First-principles data

When dissociation of adsorbed cyclo[CH₂CH₂CH₂CH₂CH] into cyclo[CH₂CH₂CH₂CHCH]* and H* on Mo(111) is calculated with RPBE//rev-vdW-DF2, the activation energy from the adsorbed reactant is 0.33 eV.